Calculated properties

* anatase (O2Ti), N interstitial (N_{i}): r2SCAN with HSE06 band edges (remark: a lower state may be missing) zero phonon line (hole capture at charge -1) 2.01 eV, relaxation energy (hole capture at charge -1) 1.11 eV, mean phonon energy (hole capture at charge -1) 56 meV, lower bound on the Huang Rhys factor (hole capture at charge -1) 19.7, classical barrier to nonradiative capture (hole capture at charge -1) 0.18 eV, emission width at 300 K (hole capture at charge -1) 0.66 eV
* a-InGaZnO4 (cooling rate 270 K/ps), Ga atom (bonded to 4 O; 3.47 Å from the defect) at an O vacancy holding one H (charge -1; as H on metal; the missing O was bonded to 1 In and 3 Zn; nearest metals In at 1.6 Å, In at 1.8 Å, Zn at 2.0 Å, Zn at 3.6 Å and In at 3.9 Å): HSE06 on r2SCAN geometries (remark: such values missed their lab check; a learned potential made the glass; metals trap two of the electrons, and in HSE06 such forms are almost never as stable as charge +1; includes a lasting rearrangement of the glass) quadrupole coupling C_Q of ⁷¹Ga -11.3 MHz
* β-Si3N4(0001) surface terminated with 6.0 OH nm⁻² and 6.0 NH nm⁻², reaction OH* + BuSH → SBu* + H2O (BuSH = butanethiol), A = 1.50 nm² per cell: optB88-vdW//r2SCAN+rVV10 (remark: not checked against measurements; the slab has a lower form) reaction energy (from the separated reactants to the adsorbed products) 0.18 eV, reaction energy (from the separated reactants to the separated products) 0.66 eV, reaction energy (from the separated reactants to the separated products, with the surface annealed) 0.26 eV, desorption energy of the gaseous product 0.48 eV
* O interstitial in amorphous In-Ga-Zn-O (In:Ga:Zn = 4:2:3), site with a peroxide configuration at q = 0, O–Ga = 1.92 Å and O–Zn = 2.08 Å on one O, O–Zn = 1.94 and 1.99 Å on the other: DFT (r2SCAN) (remark: a learned potential made the glass; not checked against measurements, and a related check on crystals missed; a single hole may be bound too weakly; one site in one model) transition level below conduction band (0/-1) 0.41 eV, transition level below conduction band (-1/-2) 0.89 eV, transition level above valence band (0/-1) 0.76 eV, transition level above valence band (-1/-2) 0.28 eV
* Te transport along the Σ9 (221) symmetric [1-10]-tilt grain boundary in face-centered cubic Ag: DFT (r2SCAN) (remark: this method missed its lab check) migration barrier of the pair of substitutional Te and a vacancy on Ag sites (along [1-10]) 0.44 eV, migration barrier of the pair of substitutional Te and a vacancy on Ag sites (along [11-4]) 0.52 eV
* the reaction SiH3OC(CH3)(CHC(CH3)(O))* → acac* + SiH3* on Ir(211), acac: acetylacetonate: rev-vdW-DF2 (remark: this method missed its lab check; a lower, chelated state may have been missed; the path may rise further; the barrier may be far too high, as the path may not begin at the reactant's lowest pose; it probably has a faster way to split; only an estimate, as no saddle converged; a reactant or product has no intact minimum; further bonds break past the saddle) activation barrier from the adsorbed reactant 0.34 eV
* [Sr(NH3)(OH)(H2O)5]⁺(aq), singlet complex with a pentagonal-bipyramidal structure: ωB97M-V/SMD//B3LYP-D4 with no outer waters intrinsic atomic orbital charge on Sr 1.79 e, intrinsic atomic orbital charge on the ammonia ligand 0.03 e, intrinsic atomic orbital charge on the hydroxide ligand -0.95 e, mean intrinsic atomic orbital charge per water ligand 0.03 e, intrinsic atomic orbital charge on the most positive H 0.424 e
* adsorbate-free Ge(100) with buckled Ge-Ge dimers in a p(2×2) arrangement, surface Ge atom (bonded to 4 Ge, and to Hf of the adsorbate; 1.7 Å below the adsorbate-free surface's top heavy atom) beside the adsorbed product of the step Hf(NMe2)4 → Hf(NMe2)3* + NMe2*, adsorbed at an areal density of 0.78/nm²: r2SCAN ΔSCF on r2SCAN+rVV10 geometries (remark: its lab check passed, but had no case like this; a 3p hole stands in for the 3d one; the product may have lower forms) core-level Ge 3d5/2 binding energy (from the vacuum level of the adsorbate-free surface, calibrated to one measured line) 33.73 eV, core-level Ge 3d5/2 binding-energy shift (relative to the substrate's own line) -0.07 eV, initial-state part of the Ge 3d5/2 shift (relative to the substrate's own line) -0.04 eV, final-state (screening) part of the Ge 3d5/2 shift (relative to the substrate's own line) -0.03 eV
* gaseous Cu(CO)⁻, singlet, in loosely held pieces, anion of: carbonylcopper: ωB97X-D3(BJ) (remark: a ground state's spin is unsure) Cu-C distance 3.700 Å
* Kr–Ir pair (neutral atoms, isolated), lowest electronic state found, head-on collision, vs. center-of-mass energy: scalar-relativistic Hartree-Fock (remark: not checked against measurements; lacks spin-orbit coupling, which matters here) distance of closest approach (at 1 eV) 2.548 Å, distance of closest approach (at 3 eV) 2.136 Å, distance of closest approach (at 10 eV) 1.762 Å, distance of closest approach (at 30 eV) 1.480 Å, distance of closest approach (at 100 eV) 1.189 Å
* 6-cation-layer rutile (P42/mnm) SnO2(100) slab in vacuum, zero adsorbate coverage: r2SCAN+rVV10 (remark: not checked against measurements) surface energy (mean of both faces) 1.68 J/m2, energy relative to the bulk rutile (P42/mnm) phase 531.7 meV per cation, magnitude of the difference between its faces' vacuum levels 0.00 eV
* removal of one fluorine atom from an isolated SiHFBrI molecule to leave SiHBrI: ωB97M-V//ωB97X-D3(BJ) (remark: not checked against measurements) bond dissociation energy at 0 K 6.43 eV
* an isolated pair of neutral C and Os atoms, lowest electronic state found: scalar-relativistic r2SCAN energy of the next electron configuration found above the lowest (0.2 Å apart) 0.22 eV, energy of the next electron configuration found above the lowest (0.25 Å apart) 0.25 eV, energy of the next electron configuration found above the lowest (0.3 Å apart) 0.50 eV, energy of the next electron configuration found above the lowest (0.35 Å apart) 0.97 eV, energy of the next electron configuration found above the lowest (0.7 Å apart) 0.53 eV, energy of the next electron configuration found above the lowest (0.8 Å apart) 0.28 eV
* gas-phase dissociative electron attachment e⁻ + NiMe → Ni⁻ + CH3: r2SCAN-D4//ωB97X-D3(BJ) (remark: not checked against measurements; the double hybrid and the other functionals disagree) thermochemical threshold energy at 0 K 1.43 eV
* Li2AgPb in F-43m: RPBE + Boltzmann transport with electron-phonon scattering (remark: the same calculation in r2SCAN missed its lab check) phonon-limited resistivity at 295 K 17.3 μΩ cm, electron mean free path at 295 K, as ρλ over the phonon-limited resistivity 8.01 nm
* Si vacancy near the SiO2/4H-SiC(0001) and (000-1) interfaces, in 4H-SiC, 3.2 Å from interface 1 on the Si face (0001) facing SiO2, bonded to 4 C: hybrid DFT (HSE06) (remark: one site in one model; the defect moves or rebonds away from this site; this method missed its lab check; includes rebonding) mass-weighted displacement ΔQ between the charge states (+1/-1) 10.1 amu^½ Å